Calculated properties

[ωB97M-V//ωB97X-D3(BJ)] gas-phase dissociative ionization e⁻ + Ti(iPr)(OMe)3 → Ti(iPr)(OMe)2⁺ (rearranged) + OCH3 + 2 e⁻ (remark: not checked against measurements): thermochemical onset at 0 K = 10.41 eV
[PBE0-D3(BJ)//ωB97X-D3(BJ)] the gas-phase ion-pair formation e⁻ + BH2(NMe3) → BH2⁻ + NMe3⁺ + e⁻ (remark: not checked against measurements; a ground state's spin is unsure): thermochemical onset at 0 K = 8.90 eV
[ωB97M-V//ωB97X-D3(BJ)] gas-phase dissociative electron attachment e⁻ + MoF5(NHtBu) → MoF4(NHtBu)⁻ + F (remark: not checked against measurements): thermochemical onset at 0 K = 0.53 eV
[ωB97M-V//ωB97X-D3(BJ)] H⁺ fragment ion production via e⁻ + Si2H3 → SiHSiH + H⁺ + 2e⁻ in the gas phase, parent molecule: disilenyl radical (remark: not checked against measurements): thermochemical onset at 0 K = 15.48 eV
[PBE0-D3(BJ)//ωB97X-D3(BJ)] gas-phase ion-pair formation e⁻ + SnMe3(tBu) → SnMe3⁻ + tBu⁺ + e⁻ (remark: not checked against measurements): thermochemical onset at 0 K = 7.69 eV
[PBE0-D3(BJ)//ωB97X-D3(BJ)] dipolar dissociation (DD) channel e⁻ + SnH(NH2) → [NH2]⁻ + [SnH]⁺ + e⁻ (gas phase) (remark: not checked against measurements): thermochemical onset at 0 K = 9.92 eV
[r2SCAN-D4//ωB97X-D3(BJ)] dissociative electron ionisation of an isolated CaI2 molecule into CaI⁺, atomic iodine and 2 outgoing electrons (remark: not checked against measurements): thermochemical onset at 0 K = 9.60 eV
[PBE0-D3(BJ)//ωB97X-D3(BJ)] gas-phase dissociative electron attachment e⁻ + c-C3F6O → C3F5O (SMILES FC(F)(F)[C]1OC1(F)F) + F⁻, parent molecule: hexafluoropropylene oxide (remark: not checked against measurements): thermochemical onset at 0 K = 1.70 eV
[PBE0-D3(BJ)//ωB97X-D3(BJ)] gas-phase dissociative electron attachment e⁻ + VO(OiPr) → V(OiPr) + O⁻ (remark: not checked against measurements): thermochemical onset at 0 K = 4.82 eV
[ωB97M-V//ωB97X-D3(BJ)] H⁺ fragment ion production via e⁻ + MnH(CO)5 → Mn(CO)5 + H⁺ + 2e⁻ in the gas phase (remark: not checked against measurements): thermochemical onset at 0 K = 16.33 eV
[B2GP-PLYP-D3(BJ)//ωB97X-D3(BJ)] gas-phase dissociative electron attachment e⁻ + TeMe(NHMe) → TeMe⁻ + NHMe (remark: not checked against measurements): thermochemical onset at 0 K = 0.32 eV
[CCSD(T)//ωB97X-D3(BJ)] C2H4⁺ + InF3 + 2e⁻ fragmentation channel of gas-phase InF3(C2H4) under electron impact (remark: not checked against measurements): thermochemical onset at 0 K = 11.22 eV